Computed values

Compound, Symmetry, System, Method, Remark, Surface energy [J/m²]
intermetallic PdAg2, #62, "(001)-oriented surface, 18.1 Å thick", WC, doubtful: it includes the strain energy of another functional's geometry, 1.25
radium gallium arsenide RaGaAs, #156, "(11-20)-oriented surface, 10.9 Å thick", DFT (r2SCAN), -, 0.39
CaAg2GeF8, Cmmm, "(010) surface, 11.4 Å film", HISS, doubtful: it includes the strain energy of another functional's geometry, 0.06
intermetallic BaAgGa3, #107, "(100)-oriented surface, 9.0 Å thick", HSEsol, doubtful: it includes the strain energy of another functional's geometry, 0.82
Hf8C2N3, C2/m, "(110) surface, 11.0 Å film", DFT-PBEsol, -, 2.42
magnesium tin nitride MgSnN2, #122, "(110)-oriented surface, 5.1 Å thick", MS1, doubtful: it includes the strain energy of another functional's geometry, 1.74
intermetallic Y4AgZn, #123, "(110)-oriented surface, 10.0 Å thick", WC, doubtful: it includes the strain energy of another functional's geometry, 1.01
AgZnAsO4, I-4, "(100) surface, 5.0 Å film", MACE-MPA-0+D3(BJ) (machine-learned potential), -, 0.60
intermetallic NbPd, #12, "(100)-oriented surface, 13.6 Å thick", PET-MAD-S 1.6 (machine-learned potential), -, 2.07
barium indium germanide Ba3In4Ge2, #12, "(010)-oriented surface, 9.5 Å thick", DFT-PBEsol, -, 0.71
Pb4SSe2Te, #123, "(110)-oriented surface, 15.4 Å thick", SevenNet-0 (machine-learned potential), -, 0.12
intermetallic Ag5Al2, #139, "(110)-oriented surface, 8.7 Å thick", HSEsol, doubtful: it includes the strain energy of another functional's geometry, 1.07